Formula, Symmetry, Case, Theory, Length of the most stretched Zn–O bond at 0% biaxial strain [Å], Length of the most stretched Zn–O bond at 0.8% biaxial strain [Å], Length of the most stretched Zn–O bond at 2% biaxial strain [Å], Length of the most stretched Zn–O bond at 4% biaxial strain [Å], Length of the most stretched Zn–O bond at 5% biaxial strain [Å], Length of the most stretched Zn–O bond at 5.5% biaxial strain [Å]
zinc(II) oxide, P63mc, "wurtzite-type, equal biaxial tensile strain parallel to (0001), out-of-plane lattice parameter optimized", r2SCAN, 1.973, 1.979, 1.988, 2.005, 2.013, 2.017